Simulation summary

1. reaction Si(OH)<sub>3</sub>-OAl(OH)<sub>2</sub>(H<sub>2</sub>O) + H<sub>3</sub>PO<sub>4</sub> (aqueous Si–O cleavage, Al silicate cluster model), 3 additional explicit water molecules, 1 M etchant, associative mechanism: ωB97M-V/SMD//B3LYP-D4 (remark: this method missed its lab check; the metal has fewer neighbors than in many solids, so may react far more easily than its film; the metal may hold too few waters; forms with a further bridge, which can be much lower, were left out) gas-phase electronic contribution to ΔG‡ at 25 °C 82.9 kJ mol⁻¹, implicit-solvent correction to the activation free energy at 25 °C -7.0 kJ mol⁻¹, zero-point energy contribution to the Gibbs free energy of activation at 25 °C -16.7 kJ mol⁻¹, thermal enthalpy part of the Gibbs energy barrier at 25 °C 0.9 kJ mol⁻¹, −TΔS contribution to ΔG‡ at 25 °C -2.1 kJ mol⁻¹
2. NH<sub>3</sub> adsorbed on the clean Cu(110) surface, adsorbed without dissociation, 0.93/nm²: rev-vdW-DF2 (remark: the same calculation in r2SCAN+rVV10 missed its lab check) binding energy to the surface (negative if bound) -0.88 eV
3. amorphous SiO<sub>2</sub> bearing 4.1 fluorine atoms per square nanometer, C atom (in C4H12HfO4; bonded to 3 H and O; C-O 1.45 Å) of reacted Hf(OMe)4 (split into C3H9HfO3 (on O) and CH3O (on Si)), surface coverage 0.69 nm⁻²: PBEsol ΔSCF on r2SCAN+rVV10 geometries (remark: not checked against measurements; one small patch, and a learned potential made the glass; the surface is metastable, as it has a lower form; other products may be lower) E<sub>b</sub>(C 1s) − E<sub>b</sub>(1s of C bonded to 3 H and O in gaseous Hf(OMe)4) 0.14 eV
4. the gas-phase dissociation ZrF4(OH2) → ZrF3(OH2) + F: r2SCAN-D4//ωB97X-D3(BJ) (remark: not checked against measurements) bond dissociation energy at 0 K 6.71 eV
5. wurtzite BeO, Ti dopant on a Be site (Ti<sub>Be</sub>): DD-RSH-CAM d<sub>NN</sub>(Ti–O) at q = +2 1.78 angstrom, Ti off-site displacement, q = +2 0.13 angstrom, d<sub>NN</sub>(Ti–O) at q = +1 1.83 angstrom, Ti off-site displacement, q = +1 0.21 angstrom, d<sub>NN</sub>(Ti–O) at q = 0 1.95 angstrom, Ti off-site displacement, q = 0 0.14 angstrom
6. P63mc 4H-SiC with 2.78% In occupancy of the Si sublattice (1.3×10²¹ cm⁻³), periodic array of neutral dopants, site beside 4 C (hexagonal), at the undoped r2SCAN lattice, site symmetry 3m: r2SCAN (remark: not checked against measurements; another form is close in energy, and other methods may prefer it) mean nearest-neighbour distance of indium 2.121 angstrom, shortest bond length around In 2.105 angstrom, longest bond distance from In to its first coordination shell 2.127 angstrom, distance of In from the ideal lattice position 0.02 angstrom, mag. moment/dopant 0.74 μ_B, mean undoped-host bond length at the substitution site 1.888 angstrom
7. monoclinic ZrO<sub>2</sub>, Rh dopant on a Zr site (Rh<sub>Zr</sub>), total spin moment of 1 μB in the -4 charge state and 0 μB in the -5 charge state, with a metastable structure in the -5 charge state: HISS (remark: one charge is never the lowest (negative U); it has rearranged away from the named sites; this method missed its lab check) (-4/-5) defect level above the top of the valence band 5.93 eV, (-4/-5) defect level below the bottom of the conduction band 0.21 eV
8. gas-phase dissociative ionization e⁻ + MoCl(OEt) → MoCl⁺ + OEt + 2 e⁻: ωB97M-V//ωB97X-D3(BJ) (remark: not checked against measurements; a structure keeps a stray imaginary mode) thermochemical threshold E<sub>th</sub>(0 K) 11.50 eV